Cs2KRh(CN)6 (space group P21/c) by r2SCAN => mean phonon frequency (Cs) 46 cm-1, mean phonon frequency (K) 124 cm-1, mean phonon frequency (Rh) 228 cm-1, mean phonon frequency (C) 720 cm-1, mean phonon frequency (N) 496 cm-1
EuRu₂As₂ (space group I4/mmm) by r2SCAN => volume 18.8 Å³ per atom